Calculated properties

| Formula | Symmetry | Case | Functional | Remark | Result |
|---|---|---|---|---|---|
| Cs3Cl2Br | P-3m1 | (11-20) surface, 12.4 Å film | LDA | doubtful: it includes the strain energy of another functional's geometry | surface energy 0.2 J m-2 |
| AgSb | P2₁/m, no. 11 | - | r²SCAN | - | calculated bandgap energy 0.0 eV |
| Cu₂O₅Sr₃ | Immm, no. 71 | - | HISS | - | density of states within about 0.4 eV of the Fermi energy 0.145 states/eV per atom |
| Al₇As₈Ga | Amm2, no. 38 | V_Al⁰ center (site 2 of 4), 64-atom supercell, elemental reference states | r²SCAN | - | formation energy 4.6 eV |
| CuRh₅Ti₄ | P4/mmm, no. 123 | V_Cu⁰ center, 40-atom supercell, elemental reference states | optB88-vdW | doubtful: it includes the strain energy of another functional's geometry | formation energy 0.8 eV |
| CaMg2Pd9 | P4/mmm | Zn substituting for Mg, 1 in 4 | r²SCAN | - | ΔE_sub 0.7 eV |
| NbIr2Rh | P4/mmm | - | HSE12s | - | density of states within about 0.4 eV of the Fermi energy 0.292 states/eV per atom |
| Au₅La₄Y | P4/mmm, no. 123 | (101) facet, 14.4 Å thick layer | HSE06 | - | calculated bandgap energy 0.0 eV |
| Au₃BaGe | P4/nmm, no. 129 | - | HSE06 | - | density of states within about 0.4 eV of the Fermi energy 0.343 states/eV per atom |
| La2RhCo3As4 | C222 | Pt substituting for Co (5-fold site), 1 in 9 | r²SCAN | - | density of states within about 0.4 eV of the Fermi energy 0.537 states/eV per atom; DOS spin polarization near EF -2.12 %; total spin magnetic moment of the cell 3.796 μB; highest spin magnetic moment among all atomic sites 1.450 μB |
| Al₄La₂Pt₃Sn | P4̄m2, no. 115 | Pb_Sn center, 1/4 substitution | HSEsol | - | density of states within about 0.4 eV of the Fermi energy 0.478 states/eV per atom |
| AgRh5Se8 | I-4m2 | neutral Rh vacancy (6-fold site), 28-atom cell, from the pure elements | r²SCAN+SOC | - | formation energy 2.2 eV |
| Cu₂GePd₆ | P6̄2m, no. 189 | (101̄0) facet, 18.8 Å thick layer | HSE03 | - | E_vac − EF 4.7 eV |
| AsNi₅ | C2/m, no. 12 | (110) facet, 4.1 Å thick layer | r²SCAN+rVV10 | - | density of states within about 0.2 eV of the Fermi energy 1.793 states/eV per atom |
| O₃Sr₄ | P4̄3m, no. 215 | - | N12 | - | longitudinal wave velocity of the polycrystalline aggregate 4.155 km/s; vt (polycrystal) 1.968 km/s; elastic Debye temperature θD 222.9 K |
| Li₅NbO₅ | C2/c, no. 15 | V_O⁰ center (site 3 of 3), 44-atom supercell, elemental reference states | PBEsol | - | formation energy 6.1 eV |